Simulation summary

In2Zn2S5 in R3m, no. 160 was studied in r2SCAN+rVV10, where its computed minimum vertical gap between the valence and conduction bands equals 0.37 eV. When it is measured, the band gap is 2.5 eV (IIIa, 300 K, direct, E perpendicular to c, reflection).
Within DD-r2SCANH with spin-orbit coupling, BaNaP3O9 in P2_12_12_1, no. 19 (on the r2SCAN structure) is found to have a computed minimum vertical gap between the valence and conduction bands of 10.08 eV.
Within HSE06+D3, 2H-SnS2 in P-3m1 is found to have a computed minimum vertical gap between the valence and conduction bands of 2.84 eV. As measured, it has a smallest direct gap of 2.88 eV (CdI2 type (C6), direct transition, optical absorption).
BeTe in F-43m, no. 216 (on the r2SCAN structure) was studied in LC-ωPBE, where its computed minimum vertical gap between the valence and conduction bands equals 9.06 eV. Experimentally, it has a smallest direct gap of 4.1 eV (zinc blende, 300 K, optical reflection).